When HfTe [I41md] (+4.5% shear strain between [110] and [001]) is calculated with MACE-MPA-0 (machine-learned potential), the ΔE vs. the undeformed cell is 10.08 meV atom⁻¹ and the shear stress τ is 3.076 GPa.